Calculated properties

Crystal	Case	Theory	Remark	Smallest-magnitude principal value of the ²⁵Mg hyperfine tensor [MHz]	Principal value of A(²⁵Mg) with the second-largest magnitude [MHz]	Largest-magnitude ²⁵Mg A-tensor eigenvalue [MHz]
rock salt magnesium oxide	B(Mg)–Na(Mg), charge +1, spin 1/2, about C1 symmetry, nucleus: Mg with 6 O at 2.02 to 2.12 Å, 2.11 Å from the atom with the most spin	hybrid DFT (HSE06)	the isotropic part lacks core polarization	3.41	5.82	5.84